Simulation summary

formula; system; functional; remark; result
amorphous Ru80P20 with one added Cu atom; initial guess: largest voids, structure relaxed, mean across sites; PBEsol on r²SCAN geometries; "the same calculation in r2SCAN missed its lab check; a learned potential made the glass; other atoms move most in some hops; single hops understate the barrier to diffusion"; barrier of the easiest single hop 1.07 eV
amorphous TiN with one added Ru atom; initial guess: largest voids, structure relaxed, mean across sites; RPBE on r²SCAN geometries; "the same calculation in r2SCAN missed its lab check; a learned potential made the glass; the glass settled further at some sites; single hops understate the barrier to diffusion"; "barrier of the easiest single hop 1.62 eV; solution energy at the easiest hop's saddle (against bulk Ru) 2.70 eV"
amorphous TiN with one added Zr atom; initial guess: largest voids, structure relaxed, mean across sites; PBEsol on r²SCAN geometries; "the same calculation in r2SCAN missed its lab check; a learned potential made the glass; the glass settled further at some sites; single hops understate the barrier to diffusion"; "barrier of the easiest single hop 2.42 eV; solution energy at the easiest hop's saddle (against bulk Zr) 0.66 eV"
amorphous W4N with one added Mo atom; initial guess: largest voids, structure relaxed, mean across sites; RPBE on r²SCAN geometries; "the same calculation in r2SCAN missed its lab check; a learned potential made the glass; other atoms move most in some hops; single hops understate the barrier to diffusion"; "barrier of the easiest single hop 1.54 eV; solution energy at the easiest hop's saddle (against bulk Mo) 2.39 eV"
amorphous Ru46W28N26 with one added Ir atom; initial guess: largest voids, structure relaxed, mean across sites; RPBE on r²SCAN geometries; "the same calculation in r2SCAN missed its lab check; a learned potential made the glass; some hops don't start from their lowest state; single hops understate the barrier to diffusion"; "barrier of the easiest single hop 1.14 eV; solution energy at the easiest hop's saddle (against bulk Ir) 2.20 eV"
an extra Cu atom in amorphous Ta75Si25; relaxed from the largest voids, mean over sites; RPBE on r²SCAN geometries; "the same calculation in r2SCAN missed its lab check; a learned potential made the glass; some hops don't start from their lowest state; single hops understate the barrier to diffusion"; "barrier of the easiest single hop 0.87 eV; solution energy at the easiest hop's saddle (against bulk Cu) 1.67 eV"
an extra Ge atom in amorphous Ta4N5; relaxed from the largest voids, mean over sites; RPBE on r²SCAN geometries; "the same calculation in r2SCAN missed its lab check; a learned potential made the glass; other atoms move most in some hops; the glass settled further at some sites; some hops end in hardly any well; single hops understate the barrier to diffusion"; "barrier of the easiest single hop 2.06 eV; solution energy at the easiest hop's saddle (against bulk Ge) 3.27 eV"
an extra B atom in amorphous Ti37Al27C36; relaxed from the largest voids, mean over sites; DFT (r2SCAN); "this method missed its lab check; a learned potential made the glass; the glass settled further at some sites; single hops understate the barrier to diffusion"; "barrier of the easiest single hop 1.17 eV; solution energy at the easiest hop's saddle (against bulk B) 1.19 eV"
amorphous Ta39Al14N47 with one added Cu atom; initial guess: largest voids, structure relaxed, mean across sites; DFT (r2SCAN); "this method missed its lab check; a learned potential made the glass; single hops understate the barrier to diffusion"; "barrier of the easiest single hop 1.15 eV; solution energy at the easiest hop's saddle (against bulk Cu) 2.61 eV"
amorphous Ni60Nb40 with one added Ir atom; initial guess: largest voids, structure relaxed, mean across sites; DFT (r2SCAN); "this method missed its lab check; a learned potential made the glass; single hops understate the barrier to diffusion"; barrier of the easiest single hop 1.53 eV
amorphous Ti42C17N41 with one added Hf atom; initial guess: largest voids, structure relaxed, mean across sites; RPBE on r²SCAN geometries; "the same calculation in r2SCAN missed its lab check; a learned potential made the glass; single hops understate the barrier to diffusion"; "barrier of the easiest single hop 1.48 eV; solution energy at the easiest hop's saddle (against bulk Hf) -0.10 eV"
amorphous Ta36Si14N50 with one added B atom; initial guess: largest voids, structure relaxed, mean across sites; PBEsol on r²SCAN geometries; "the same calculation in r2SCAN missed its lab check; a learned potential made the glass; the glass settled further at some sites; single hops understate the barrier to diffusion"; "barrier of the easiest single hop 1.36 eV; solution energy at the easiest hop's saddle (against bulk B) 1.13 eV"
an extra Cu atom in amorphous Ru50Zr50; relaxed from the largest voids, mean over sites; RPBE on r²SCAN geometries; "the same calculation in r2SCAN missed its lab check; a learned potential made the glass; single hops understate the barrier to diffusion"; barrier of the easiest single hop 0.62 eV
amorphous Ta4N with one added Al atom; initial guess: largest voids, structure relaxed, mean across sites; PBEsol on r²SCAN geometries; "the same calculation in r2SCAN missed its lab check; a learned potential made the glass; single hops understate the barrier to diffusion"; "barrier of the easiest single hop 2.01 eV; solution energy at the easiest hop's saddle (against bulk Al) 1.63 eV"
amorphous TaC with one added Ta atom; initial guess: largest voids, structure relaxed, mean across sites; RPBE on r²SCAN geometries; "the same calculation in r2SCAN missed its lab check; a learned potential made the glass; the glass settled further at some sites; some hops don't start from their lowest state; single hops understate the barrier to diffusion"; "barrier of the easiest single hop 1.62 eV; solution energy at the easiest hop's saddle (against bulk Ta) 0.81 eV"
amorphous Ti42Si8N50 with one added Sn atom; initial guess: largest voids, structure relaxed, mean across sites; RPBE on r²SCAN geometries; "the same calculation in r2SCAN missed its lab check; a learned potential made the glass; the glass settled further at some sites; single hops understate the barrier to diffusion"; "barrier of the easiest single hop 2.74 eV; solution energy at the easiest hop's saddle (against bulk Sn) 3.82 eV"